According to HSE06 on r²SCAN geometries, an O atom (bonded to 2 In and 2 Zn; 3.80 Å from the defect) at an O vacancy holding two H (charge +2; as one H on metal and a hydroxyl; the missing O was bonded to 2 In, 1 Ga and 1 Zn; nearest metals Ga at 1.9 Å, Zn at 2.1 Å, In at 2.3 Å, In at 2.5 Å and Zn at 3.3 Å) in amorphous InGaZnO4 (cooled at 3 K/ps) (remark: such values missed their lab check; a learned potential made the glass) has a C_Q (e²qQ/h) of ¹⁷O of -3.23 MHz.

At the r²SCAN+rVV10 level, Pca2₁ HfO$_{2}$ with 3.12% Ca on cation sites, compensated by vacancies on 1.56% of O sites ((001) film, +1% biaxial strain, Hf$_{31}$CaO$_{63}$ SQS cell, homogeneous polarization switching via Pbcm with O crossing the cation planes) shows a mean anion displacement relative to the cations of 0.703 Å and an effective charge of an anion over its travel of -2.05 e.